When the neutral As_Sb defect (site 1 of 3) in AlIn₃AsSb₃ (P3m1) (32-atom cell) is calculated with r2SCAN, the mean outward shift of the defect site's first shell of neighbours is -0.122 Å and the largest shift of a host atom is 0.182 Å.
When the Br_Te defect (site 8 of 8) in titanium hafnium niobium telluride (TiHf₂NbTe₈) (P1) (1 in 16) is calculated with SCAN+rVV10, the density of states within about 0.4 eV of the Fermi level is 0.465 states/eV per atom.
We ran optB88-vdW on lanthanum copper oxide (LaCu₇O₁₂) (Im3̄) and found that its density of states within about 0.4 eV of the Fermi level is 0.458 states/eV per atom.
When intermetallic Sc₅MnCu₄(1 1 0) surface (P4/mmm) (4.5 Å film) is calculated with r2SCAN+rVV10, the work function is 3.57 eV.
When Y₂La₂Ge₂O(1 0 0) surface (I4/mmm) (4.5 Å film) is calculated with HISS (remark: doubtful: it includes the strain energy of another functional's geometry), the surface energy is 0.96 J/m2.
We ran r2SCAN+rVV10 on the neutral V_O defect (site 1 of 5) in BiCoAsO₅ (P1̄) (32-atom cell) and found that its calculated widest gap near the Fermi level is 1.347 eV and its calculated gap between filled and empty levels is 1.347 eV.
When the (100) surface of BaCoGe (P4/nmm) (14.0 Å film) is calculated with PBEsol, the mean distance to the nearest neighbour is 2.566 Å, the distance between the film's outermost nuclei is 12.96 Å and the shortest distance between two atoms is 2.268 Å.
We ran PBEsol on a slab model of the (001) surface of germanium oxide (GeO₂) (about 10 Å thick, with Te for the outermost O) and found that its mean distance to the nearest neighbour is 1.867 Å, its height between the outermost atoms is 11.40 Å and its distance from a replaced site to the nearest atom of the rest of the film is 2.534 Å.
When the Sc_Y defect (next to 1 Ni and 6 Pt) in intermetallic Y₃Pt₂Ni (P2₁/m) (1 in 12) is calculated with LDA (remark: doubtful: it includes the strain energy of another functional's geometry), the substitution energy is 0.11 eV.
When SnSi5N8 (Pm) is calculated with TASK, the hole mass (harmonic mean over directions) is 1.155 m_e.
When the neutral V_P defect in In₄PAs₃ (R3̄m) (32-atom cell) is calculated with r2SCAN, the density of states within about 0.4 eV of the Fermi level is 0.375 states/eV per atom.
When the neutral V_Co defect in intermetallic HfCoAl₂ (P4/mmm) (32-atom cell) is calculated with r2SCAN+rVV10 (remark: doubtful), the density of states within about 0.4 eV of the Fermi level is 0.521 states/eV per atom, the spin polarisation near the Fermi level is -14.93 %, the net spin moment of the cell is 4.096 μB and the largest spin moment on one atom is 0.914 μB.
When sodium copper fluoride (Na₂CuF₄) (P2₁/c) is calculated with r2SCAN, the shortest distance between two atoms is 1.903 Å.
We ran PBEsol on intermetallic MnFeSn₄(1 0 0) surface (I422) (12.9 Å film) and found that its net magnetic moment is 0.64 μB/atom.
We ran HSE06 on CdC₄N₂H₄Cl₂(1 0 0) surface (C2/m) (5.8 Å film) and found that its electron affinity is 3.57 eV.
When the neutral Sn_S defect (site 2 of 3) in lithium tin sulfide (Li₂SnS₃) (C2/c) (24-atom cell, from the pure elements) is calculated with BEEF-vdW (remark: doubtful: it includes the strain energy of another functional's geometry), the formation energy is 1.85 eV.